Sr5PtBi3 (space group P63/mcm), compare: mixture by DFT (LDA) → volume in the local-density approximation 32.32 A^3/atom, formation energy in the local density approximation -0.928 eV/atom, largest atomic magnetic moment in the local density approximation 0.00 μB
Ge1 Mg1 O8 V2 (space group C2/m), compare: mixture by DFT (LDA) → volume in the local-density approximation 11.24 A^3/atom, formation energy in the local density approximation -2.535 eV/atom